{"formula": "freestanding (011)-oriented nonpolar Pbcn Hf0.5Zr0.5O2 thin film with a thickness of 8 cation layers", "case": "2 H2O adsorbed on each side of the slab per 38 Å² cell, Hf and Zr on alternating planes, indexed to a 4.9 × 5.7 × 5.2 Å bulk cell", "xc": "r²SCAN+rVV10", "remark": "not checked against measurements; it may have no barrier to the lower form; sensitive to the arrangement of H; only metastable", "bond length averaged over cation layer 1 counting inward from the surface with the higher vacuum level E_vac [Å]": 2.056, "bond length averaged over cation layer 2 counting inward from the surface with the higher vacuum level E_vac [Å]": 2.086, "bond length averaged over cation layer 3 counting inward from the surface with the higher vacuum level E_vac [Å]": 2.093, "bond length averaged over cation layer 4 counting inward from the surface with the higher vacuum level E_vac [Å]": 2.086, "bond length averaged over cation layer 5 counting inward from the surface with the higher vacuum level E_vac [Å]": 2.086, "bond length averaged over cation layer 6 counting inward from the surface with the higher vacuum level E_vac [Å]": 2.091}
{"formula": "freestanding rutile-type GeO2 (P42/mnm) nanosheet with (110) faces and a thickness of 8 cation layers", "case": "nothing adsorbed on either face", "xc": "r²SCAN+rVV10", "remark": "not checked against measurements", "average bond length in cation layer 1 from the surface (averaged over both surfaces) [Å]": 1.871, "average bond length in cation layer 2 from the surface (averaged over both surfaces) [Å]": 1.887, "average bond length in cation layer 3 from the surface (averaged over both surfaces) [Å]": 1.887, "average bond length in cation layer 4 from the surface (averaged over both surfaces) [Å]": 1.887}
{"formula": "unsupported (001) nanosheet comprising 2 cationic layers of t-HfO2 (P42/nmc)", "case": "reference cell for hkl: 3.6 × 3.6 × 5.2 Å, adsorbate loading per face: 2 H2O per 25 Å²", "xc": "r²SCAN+rVV10", "remark": "not checked against measurements; it may have no barrier to the lower form; sensitive to the arrangement of H; only metastable", "bond length averaged over cation layer 1 counting inward from the surface with the higher vacuum level E_vac [Å]": 2.171, "bond length averaged over cation layer 2 counting inward from the surface with the higher vacuum level E_vac [Å]": 2.155}